DFT results

compound  space group  system  functional  remark  result
monoclinic zirconium(IV) oxide  P21/c, monoclinic  N_O–Ta_Zr pair, q = -1, S = 1/2, 4-fold coordinated O site with a mean Zr–O distance of 2.21 Å, approximate C1 symmetry  HSE06  -  combined contribution of all nitrogen atoms to the net spin magnetisation 0.03 electrons; combined contribution of all oxygen atoms to the net spin magnetisation 0.22 electrons; combined contribution of all tantalum atoms to the net spin magnetisation 0.59 electrons; combined contribution of all zirconium atoms to the net spin magnetisation 0.17 electrons
a-SiOCN containing 11 at.% H (Si40O40N18C10H14 cell)  -  reaction Si-O + CH3OH → Si-OCH3 + H-O of one molecule with one Si-O bond, one bond selected for low E_TS, r = 1.63 Å, CN(attacked Si) = 4 O, CN(leaving O) = 2 Si, θ(Si–O–Si) = 144°  r2SCAN on r2SCAN+rVV10 geometries  barely checked against measurements; the glass is a bond-switching model; probably about 0.2 eV too low, to judge by coupled cluster on molecules  barrier height ΔE‡ relative to the infinitely separated molecule and glass 0.39 eV; E_a (from the molecule's lowest state next to the bond) 0.84 eV
CN⁻ binding to [In(H2O)6]³⁺ in water (giving [In(CN)(H2O)5]²⁺ + H2O)  -  ligand, in any protonation state: cyanide  LC-ωPBE-D3(BJ)/SMD//B3LYP-D4 with no outer waters  the same calculation in ωB97M-V/SMD missed its lab check; the method's mean absolute error on like measurements is 10.4 log units  log stability constant (log₁₀ K) at 25 °C 16.6
CCHCHCC* → CCHCHC* + C* on Al/Ru-terminated RuAl(110)  -  -  rev-vdW-DF2  -  breaking C–C bond length in the transition state 2.06 Å; magnitude of the TS imaginary frequency with the slab atoms held fixed 335 cm⁻¹; net Bader charge of the adsorbate at the transition state -2.34 e; ZPVE correction to the forward barrier height -0.05 eV
amorphous Si3N4 surface carrying 4.3 × 10¹⁴ NH2/cm² and 4.3 × 10¹⁴ NH/cm²  -  band of the rock of CH3 bonded to N (the 4th highest in wavenumber of 4 such; 5 modes per cell) at the reacting site after the step N-H* + Hf(NMe2)4 → N-Hf(NMe2)3* + HNMe2, in-plane cell area of 1.2 nm²  r2SCAN+rVV10  one small patch, and a learned potential made the glass; the product may have lower forms  portion of the band attributable to the stated motion 79 %
Ga2O3 with an amorphous structure  -  Ga atom (bonded to 5 O; 3.99 Å from the defect) at an O vacancy (charge 0; the missing O was bonded to 3 Ga; nearest metals Ga at 1.6 Å, Ga at 1.8 Å, Ga at 2.1 Å, Ga at 3.1 Å and Ga at 3.3 Å)  r2SCAN  such values missed their lab check; a learned potential made the glass  ⁷¹Ga QCC (C_Q) 29.2 MHz; electric-field-gradient (EFG) asymmetry η 0.82
ferroelectric orthorhombic hafnium(IV) oxide  -  N_O–N_O pair, charge -1, spin 1/2, on the O site with 3 Hf at a mean 2.10 Å and the O site with 4 Hf at a mean 2.18 Å, about C1 symmetry, nucleus: Hf with 6 O at 2.04 to 2.27 Å and 1 N at 2.17 Å, 2.17 Å from the atom with the most spin  DD-PBE0 on HSE06 geometries  this charge is never the stable one; the electron may be partly the host's own  spin-up minus spin-down electron count in the atom's Voronoi cell -0.005 electrons
polar orthorhombic (Pca21) ZrO2 with Ti on 12.5% of the cation sites  -  (001) thin film, in-plane biaxial strain -2%, one Zr28Ti4O64 quasirandom supercell, homogeneous ferroelectric switching along the polar/spacer layer-exchange path  r2SCAN+rVV10  -  average anion displacement during polarization switching, measured against the cations 0.613 Å; effective charge per anion over the polarisation reversal path -2.05 e
AlCpI2 adsorbed on Al-terminated Ni2Al3(10-11)  -  -  rev-vdW-DF2  this method missed its lab check; an adsorbate's ring lies on the surface, and has nearly left its metal; some starts fell apart, so it may be short-lived  E_ad (negative = bound) -2.82 eV; reaction energy to form it from solid aluminum and gaseous CH4, HI and H2 1.06 eV
amorphous In-Zn oxide (In:Zn = 1:2)  -  O atom (bonded to 2 In and 2 Zn; 2.77 Å from the defect) at an O vacancy (charge +2; the missing O was bonded to 2 In and 2 Zn; nearest metals Zn at 2.2 Å, In at 2.5 Å, Zn at 2.6 Å, In at 2.6 Å and Zn at 3.3 Å)  r2SCAN  not checked against measurements; a learned potential made the glass; without the cell's charged background, about 0.2 eV higher per unit of positive charge; with the core hole its sign may differ  O 1s XPS binding energy shift (initial-state approximation) referenced to the mean of all O sites in the defect-free film 0.28 eV; change in the atom's initial-state O 1s binding energy on introducing the defect 0.14 eV
pristine (0001) facet of Co  -  ordered monolayer of the thiol C6H5F9S (R-SH → RS* + ½ H2, R = 1H,1H,2H,2H-perfluorohexyl), grafting density 2.72 molecules/nm², 1 per simulation cell  r2SCAN+rVV10 on rev-vdW-DF2 geometries  not checked against measurements; uncertain by about 0.2 μB  m_spin(coated FM slab) − m_spin(uncoated FM slab) 0.2 μB per molecule
the gas-phase ion-pair formation e⁻ + MoCl5(OSiMe3) → MoCl4(OSiMe3)⁺ + Cl⁻ + e⁻  -  -  PBE0-D3(BJ)//ωB97X-D3(BJ)  not checked against measurements  thermochemical threshold E_th(0 K) 6.23 eV
LiAl (lithium aluminide)  Fd-3m, cubic  rearranged defect that replaces one Al with C  r2SCAN  may depend on the cell's size  Δr(C, nearest ideal Li site) 1.57 Å
GaP (gallium monophosphide)  -  Cd_Ga–Mg_Ga pair, charge -1, spin 1/2, about Cs symmetry, nucleus: Mg with 4 P at 2.45 to 2.49 Å, part of the defect, 2.49 Å from the atom with the most spin  r2SCAN on HSE06 geometries  the isotropic part lacks core polarization  ²⁵Mg isotropic hyperfine coupling constant 1.18 MHz; anisotropic ²⁵Mg hyperfine coupling constant b (A∥ = a + 2b) -0.78 MHz
aqueous [Pb(C3H2O4)(OH)(H2O)4]⁻  -  pentagonal pyramidal, singlet, ligand bound by 1 carboxyl O; ligand, in any protonation state: malonate  B3LYP-D4/C-PCM with 12 explicit outer waters  -  mean lead–carboxyl oxygen bond length 2.894 Å; mean lead–oxygen distance for coordinated OH⁻ 2.272 Å; ⟨r(Pb–OH2)⟩ 2.711 Å; number of H-bonds donated to outer-shell waters 5; no. of H-bonds accepted from outer H₂O 8
cubic yttrium sesquioxide  -  Ge_Y–Vac_O pair, charge 0, spin 1/2, on the Y site with 6 O at a mean 2.28 Å, about C1 symmetry, nucleus: Ge with 2 O at 1.92 Å, part of the defect and with the most spin  DD-PBE0 on HSE06 geometries  this charge is never the stable one; the isotropic part lacks core polarization  ⁷³Ge isotropic HF parameter a -219 MHz; b(⁷³Ge) (hyperfine tensor with A∥ = a + 2b) -17.3 MHz